{"compound": "polar orthorhombic (Pca21) ZrO2 with Ge on 6.25% of the cation sites and Sn on 6.25% of the cation sites", "system": "stress-free, one quasi-random Zr28Ge2Sn2O64 cell, uniform polarization reversal with the polar and spacer layers swapping roles", "method": "r²SCAN", "remark": "not checked against measurements", "activation barrier for ferroelectric switching [meV per formula unit]": 6.0, "E_reversed − E_initial (dopants fixed in place) [meV per formula unit]": -5.6, "spontaneous polarization P_s (half the switched charge along c) [μC/cm2]": 33.3}
{"compound": "wz-ZnO:Na,In with 25% Na and 25% In as percentages of all cation sites", "system": "stress-free, single Zn24Na12In12O48 special quasirandom structure, lowest-barrier path found without constraints for polarization reversal in 48 formula units", "method": "LDA", "remark": "not checked against measurements", "activation barrier for ferroelectric switching [meV per formula unit]": 9.1}